With DFT (PBEsol), we obtain for an Ag-on-Ru substitution in L12 NbRu3 (Pm-3m) (sublattice concentration 1/24) an average DOS within approximately ±0.4 eV of the Fermi level of 1.028 states/eV per atom.

Calculations on a Se-on-Te substitution in Hf5Te4 (I4/m) (sublattice concentration 1/12) with MS-PBEl yield an average DOS within approximately ±0.4 eV of the Fermi level of 0.560 states/eV per atom.

Calculations on Y2Pd3Pt3Si (P1) with optB86b-vdW yield an average DOS within approximately ±0.4 eV of the Fermi level of 0.311 states/eV per atom.

Calculations on Ta4Nb2C5 (C2/m) with DFT (PBEsol) yield an average DOS within approximately ±0.4 eV of the Fermi level of 0.339 states/eV per atom, a G_Hill of 184.4 GPa, a VRH Young's modulus of 453.3 GPa, a polycrystalline Poisson's ratio ν (Hill average) of 0.229, a longitudinal sound velocity v_l (polycrystalline) of 6.515 km/s and a transverse wave speed c_T in a polycrystalline solid of 3.862 km/s.

Calculations on an Au-on-Pd substitution in PdNiGe (P4/nmm) (12.5% Au doping) with DFT (PBEsol) yield an average DOS within approximately ±0.4 eV of the Fermi level of 0.310 states/eV per atom.

Calculations on TaTi3Pt2Al6 (P3m1) with r2SCAN meta-GGA yield an average DOS within approximately ±0.4 eV of the Fermi level of 0.611 states/eV per atom, a spin polarization around the Fermi energy of -10.39 %, a highest spin moment of any atom of 0.827 μB and an E_mix (ref. Ta2PtAl3 and Ti2PtAl3, both P63/mmc) of 17.37 meV/atom.

With r²SCAN+D3(BJ)-ATM, we obtain for Sc5MoN6 (C2/m) an average DOS within approximately ±0.4 eV of the Fermi level of 0.379 states/eV per atom.

With r²SCAN+SOC, we obtain for Mg3Y3Rh2Zn (P31m) an average DOS within approximately ±0.4 eV of the Fermi level of 0.616 states/eV per atom.

With vdW-DF3-opt2, we obtain for a neutral missing Ti atom in TiAl6 (C2/m) (cell size N_atoms = 56) an average DOS within approximately ±0.4 eV of the Fermi level of 0.612 states/eV per atom.

With r²SCAN+SOC, we obtain for Sr2CaCu2 (P4/mbm) an average DOS within approximately ±0.4 eV of the Fermi level of 0.622 states/eV per atom.

Calculations on In substituting for Al (site 6 of 10) in AgAl5 (P3m1) (1 in 40) with LAK yield an average DOS within approximately ±0.4 eV of the Fermi level of 0.342 states/eV per atom.

Calculations on a N-on-C substitution (next to 3 Si and 1 Ti) in NbTi2Si2C5 (P3m1) (sublattice concentration 1/15) with HISS yield an average DOS within approximately ±0.4 eV of the Fermi level of 0.249 states/eV per atom.